First-principles data

At the RPBE on rescaled rev-vdW-DF2 geometries level, one H dopant at a first-layer Ru lattice site of the Ru(0001) slab (H displaced to one side of the vacant site, energy includes forming the vacancy) (remark: the same calculation in rev-vdW-DF2 missed its lab check on pure metals) shows a substitution energy of H for Ru, H from gaseous ½ H₂, Ru returned to solid Ru of 0.96 eV and an energy of segregation from the corresponding site 4.2 Å deep to this site (negative if favorable) of -1.54 eV. At the rev-vdW-DF2 level, substitutional Ir on one Al site 5.4 Å below the Al-terminated Al₃Ti(110) surface (remark: this method missed its lab check on pure metals) shows a substitution energy of Ir for Al relative to bulk Ir and bulk Al of -0.43 eV. At the RPBE on rescaled rev-vdW-DF2 geometries level, Rh-doped W(100) (one substitutional dopant, site 1.5 Å below the surface) (remark: the same calculation in rev-vdW-DF2 missed its lab check on pure metals) shows a substitution energy of Rh for W relative to bulk Rh and bulk W of 0.85 eV and an energy of segregation from the corresponding site 4.6 Å deep to this site (negative if favorable) of 0.15 eV. According to rev-vdW-DF2, Ag substituted for one Si atom 4.5 Å below the Si-terminated hexagonal MoSi₂(101̄1) surface (remark: this method missed its lab check on pure metals) has a substitution energy of Ag for Si relative to bulk Ag and bulk Si of 2.42 eV. At the r²SCAN+rVV10 on rescaled rev-vdW-DF2 geometries level, Mo(321) (stepped surface) with Zr on one top-plane Mo site (remark: the same calculation in rev-vdW-DF2 missed its lab check on pure metals) shows a substitution energy of Zr for Mo relative to bulk Zr and bulk Mo of -1.15 eV and an energy of segregation from the corresponding site 4.0 Å deep to this site (negative if favorable) of -0.99 eV. At the RPBE on rescaled rev-vdW-DF2 geometries level, Sc in place of one Al atom in the top plane of the Al/Ir-terminated IrAl(110) surface (remark: the same calculation in rev-vdW-DF2 missed its lab check on pure metals) shows a substitution energy of Sc for Al relative to bulk Sc and bulk Al of -0.49 eV and an energy of segregation from the corresponding site 4.4 Å deep to this site (negative if favorable) of -0.56 eV. At the BEEF-vdW on rescaled rev-vdW-DF2 geometries level, the Ti₅Si₃(0001) slab with one Mo atom substituted at the Ti site 3.8 Å below its Si/Ti-terminated surface (remark: the same calculation in rev-vdW-DF2 missed its lab check on pure metals) shows a substitution energy of Mo for Ti relative to bulk Mo and bulk Ti of 0.18 eV. According to BEEF-vdW on rescaled rev-vdW-DF2 geometries, Ni in place of one Si atom 5.0 Å below the Si/Ti-terminated TiSi(210) surface (axes b < c < a) (remark: the same calculation in rev-vdW-DF2 missed its lab check on pure metals) has an energy change on replacing one Si with Ni (solid Si and ferromagnetic solid Ni reservoirs) of 0.91 eV. At the RPBE on r²SCAN geometries level, Hf substituting for Pd in amorphous Pd₈₀Si₂₀ (arithmetic mean over sites) (remark: not checked against measurements; a learned potential made the glass) shows a substitutional defect formation energy (bulk Hf and bulk Pd reservoirs) of -1.41 eV. According to RPBE on rescaled rev-vdW-DF2 geometries, Ir in place of one Ni atom 0.7 Å below the Si-terminated NiSi2(111) surface (remark: the same calculation in rev-vdW-DF2 missed its lab check on pure metals) has a substitution energy of Ir for Ni relative to solid Ir and ferromagnetic bulk Ni of -0.56 eV and an energy of segregation from the corresponding site 3.8 Å deep to this site (negative if favorable) of 0.18 eV. At the rev-vdW-DF2 level, substitutional Ru on the Ta site 0.6 Å below the N-terminated ε-TaN(101̄1) surface (remark: this method missed its lab check on pure metals) shows a substitution energy of Ru for Ta relative to bulk Ru and bulk Ta of 2.08 eV and an energy of segregation from the corresponding site 3.7 Å deep to this site (negative if favorable) of -2.23 eV. At the rev-vdW-DF2 level, ferromagnetic Ni(111) with one Ni atom at a depth of 4.0 Å replaced by Ir (remark: this method missed its lab check on pure metals) shows a substitution energy of Ir for Ni relative to solid Ir and ferromagnetic bulk Ni of 0.15 eV. At the PBEsol on r²SCAN geometries level, Pt on Ni's site in amorphous Ni50Zr50 (mean over sites) (remark: not checked against measurements; a learned potential made the glass; only 2 sites gave a value) shows a substitutional defect formation energy (bulk Pt and bulk Ni reservoirs) of -1.17 eV. At the rev-vdW-DF2 level, Si-terminated C49-TiSi₂(021) with Rh in place of one Si atom 0.3 Å below the surface (lattice parameters a < c < b) (remark: this method missed its lab check on pure metals; the real surface would probably be partly covered by its own adatoms) shows a substitution energy of Rh for Si relative to bulk Rh and bulk Si of -0.07 eV and an energy of segregation from the corresponding site 5.1 Å deep to this site (negative if favorable) of -0.13 eV. At the rev-vdW-DF2 level, the RuAl(110) slab with one Hf atom substituted at the Ru site 2.1 Å below its Al/Ru-terminated surface (remark: this method missed its lab check on pure metals) shows a substitution energy of Hf for Ru relative to bulk Hf and bulk Ru of -0.80 eV and an energy of segregation from the corresponding site 4.2 Å deep to this site (negative if favorable) of -1.00 eV. At the PBEsol on r²SCAN geometries level, Be substituting for Ti in amorphous TiN (arithmetic mean over sites) (remark: not checked against measurements; a learned potential made the glass) shows a substitutional defect formation energy (bulk Be and bulk Ti reservoirs) of 1.91 eV. At the RPBE on r²SCAN geometries level, Sn substituting for Ti in amorphous Ti₃₈B₂₅N₃₇ (arithmetic mean over sites) (remark: not checked against measurements; a learned potential made the glass) shows a substitutional defect formation energy (bulk Sn and bulk Ti reservoirs) of 4.46 eV.